With r2SCAN+rVV10, we obtain for SnO (F4̄3m) (remark: doubtful: it includes the strain energy of another functional's geometry) a total energy with respect to the Cmc21 structure of 494.0 meV atom⁻¹.
Calculations on BiPd (P2₁/c) with PET-MAD-S 1.6 (machine-learned potential) yield a total energy with respect to the Cmc21 structure of -3.46 meV atom⁻¹.
With r2SCAN meta-GGA, we obtain for NiAs (P63/mmc) (started as wurtzite) (remark: doubtful: it includes the strain energy of another functional's geometry) a total energy with respect to the Cmc21 structure of 270.6 meV atom⁻¹.
With MACE-MPA-0+D3(BJ) (machine-learned potential), we obtain for HBr (I4mm) a total energy with respect to the Cmc21 structure of 50.50 meV atom⁻¹.